Calculated properties

hybrid DFT (HSE06) run on Mg3La4Ag in #123, Va_La⁰ (14-fold site), 32-atom host supercell, chemical potentials taken from the elemental phases (remark: doubtful: it includes the strain energy of another functional's geometry) finished: energy of formation = 1.41 eV
SG4 run on LaY2Cu2Al7 in #12, La_Cu⁰, 36-atom host supercell, chemical potentials taken from the elemental phases (remark: doubtful: it includes the strain energy of another functional's geometry) finished: energy of formation = 2.84 eV
DFT (r2SCAN) run on SrCuInS3 in #63, In_Sr⁰, 36-atom host supercell, chemical potentials taken from the elemental phases (remark: doubtful: it includes the strain energy of another functional's geometry) finished: energy of formation = 4.38 eV
DFT (r2SCAN) run on LaPtSb in #186, Va_Sb⁰, 24-atom host supercell, chemical potentials taken from the elemental phases finished: energy of formation = 3.52 eV
PET-MAD-S 1.6 (machine-learned potential) run on Hf3Zr2N5 in #8, Va_Hf⁰ (site 2 of 3), 30-atom host supercell, chemical potentials taken from the elemental phases finished: energy of formation = 2.49 eV
DFT-LDA run on HgMnF6 in #148, H_i⁰, 32-atom host supercell, chemical potentials taken from the elemental phases (remark: doubtful: it includes the strain energy of another functional's geometry) finished: energy of formation = -0.89 eV
GAM run on Ru2CoAl3 in P4/nmm, neutral Al-on-Ru antisite (site 2 of 2), 24-atom cell, from the pure elements (remark: doubtful: it includes the strain energy of another functional's geometry) finished: energy of formation = 0.41 eV
hybrid DFT (HSE06) run on Au3VSe4 in #215, Va_Se⁰, 32-atom host supercell, chemical potentials taken from the elemental phases (remark: doubtful: it includes the strain energy of another functional's geometry) finished: energy of formation = 1.42 eV
optB88-vdW run on TiRhPdGa in #119, Ti_Ga⁰, 32-atom host supercell, chemical potentials taken from the elemental phases (remark: doubtful: it includes the strain energy of another functional's geometry) finished: energy of formation = 0.64 eV
hybrid DFT (HSE06) run on RaCdSbF in #129, Va_F⁰, 32-atom host supercell, chemical potentials taken from the elemental phases (remark: doubtful: it includes the strain energy of another functional's geometry) finished: energy of formation = 6.20 eV
DFT (PBEsol) run on Sr2Au3Bi in #69, Va_Bi⁰, 36-atom host supercell, chemical potentials taken from the elemental phases finished: energy of formation = 1.75 eV
r²SCAN+D3(BJ)-ATM run on Hf3AlN2 in #194, Hf_Al⁰, 48-atom host supercell, chemical potentials taken from the elemental phases finished: energy of formation = 0.53 eV
hybrid DFT (HSE06) run on Si (silicon) in #17, Va_Si⁰ (site 5 of 7), 72-atom host supercell, chemical potentials taken from the elemental phases finished: energy of formation = 3.90 eV
DFT (r2SCAN) run on Y2NiZn7 in P-4m2, neutral Zn vacancy (site 5 of 5), 30-atom cell, from the pure elements finished: energy of formation = 0.96 eV
r²SCAN+SOC run on Zr10In3Bi3 in P-62m, neutral Zr-on-Bi antisite, 32-atom cell, from the pure elements (remark: doubtful: it includes the strain energy of another functional's geometry) finished: energy of formation = 1.55 eV
hybrid DFT (HSE06) run on Ca2PtPd3Al4 in #115, Pd_Pt⁰, 40-atom host supercell, chemical potentials taken from the elemental phases (remark: doubtful: it includes the strain energy of another functional's geometry) finished: energy of formation = 0.50 eV
DFT (PBEsol) run on TiTa3V8 in P3m1, neutral Ta vacancy (next to 4 Ta and 12 V), 36-atom cell, from the pure elements finished: energy of formation = 5.86 eV
vdW-DF2 run on Hf2ZrAgN in #123, Va_Ag⁰, 30-atom host supercell, chemical potentials taken from the elemental phases (remark: doubtful: it includes the strain energy of another functional's geometry) finished: energy of formation = 1.57 eV
hybrid DFT (HSE06) run on Ra2CuPoO6 in #225, Va_O⁰, 40-atom host supercell, chemical potentials taken from the elemental phases (remark: doubtful: it includes the strain energy of another functional's geometry) finished: energy of formation = -1.07 eV
r²SCAN+rVV10 run on CrAlSe3 in #36, Va_Al⁰, 30-atom host supercell, chemical potentials taken from the elemental phases (remark: doubtful) finished: energy of formation = 4.50 eV
hybrid DFT (HSE06) run on PtAgCu3 in #107, Ag_Pt⁰, 25-atom host supercell, chemical potentials taken from the elemental phases (remark: doubtful: it includes the strain energy of another functional's geometry) finished: energy of formation = 0.39 eV
optB88-vdW run on Ta3Cr8Ga in #156, Va_Ta⁰ (next to 12 Cr, 3 Ga and 1 Ta), 36-atom host supercell, chemical potentials taken from the elemental phases (remark: doubtful: it includes the strain energy of another functional's geometry) finished: energy of formation = 4.48 eV
vdW-DF run on HfS2 (hafnium disulfide) in #227, Va_Hf⁰, 24-atom simulation cell, S-rich chemical potentials (remark: doubtful: it includes the strain energy of another functional's geometry) finished: energy of formation = 2.62 eV
PET-MAD-S 1.6 (machine-learned potential) run on Nb2F5 in #229, Va_Nb⁰, 42-atom simulation cell, Nb-rich chemical potentials finished: energy of formation = 4.33 eV